Task: estimate the r2SCAN+rVV10 result for KCsI2 (#227).
Answer: bulk modulus B_0 12 GPa

Task: estimate the perturbation theory (r2SCAN) result for Cd3HgSb3As2P3 (#4).
Answer: high-frequency dielectric constant used as input to AMSET 11.4

Q: What does the Boltzmann equation for a metal (r2SCAN, scaled by Ziman's formula, with PBEsol's spin-orbit correction) give for AlPt4Li3 (#229) (spin-orbit: if heavy)?
A: The electrical resistivity due to phonon scattering at 77 K in the Ziman approximation, using r2SCAN with any correction for spin-orbit interaction is 0.98 micro-ohm cm.

Q: What does phonons at Γ and the response to a field (r2SCAN) give for SnGeO4 (#13) (temperature: 300, bands: hse06, carriers: electrons, doping: 19)?
A: The static relative permittivity supplied to AMSET is 12.8 and the effective phonon energy for polar optical scattering is 72 meV.

Task: estimate the the Boltzmann equation for a metal (r2SCAN, scaled by Ziman's formula, with PBEsol's spin-orbit correction) result for ScHfN2 (P4/mmm).
Answer: electrical resistivity due to phonon scattering at 77 K in the Ziman approximation, using r2SCAN with any correction for spin-orbit interaction 0.79 micro-ohm cm

Q: What does r2SCAN+rVV10 give for Mo3Ag2Te6 (#162)?
A: The mass per unit volume is 8.02 g/cm3, the E_hull (compound itself excluded from the hull) is 137 meV/atom, the E_coh is 3.69 eV/atom and the DOS at the Fermi level is 0.14 per eV per atom.

Q: What does r2SCAN+rVV10 give for Ga2HgSiSb4 (#121)?
A: The net spin moment is 0.00 μ_B/atom.

Task: estimate the ensemble Monte Carlo (on r2SCAN's valleys corrected by HSE06) result for half-Heusler LiMgP (F-43m).
Answer: electron v_avg from x = 0 to 50 nm under an applied field of 100 kV/cm 1.25 10⁷ cm/s and drift velocity of electrons in an electric field of 100 kV/cm 1.35 10⁷ cm/s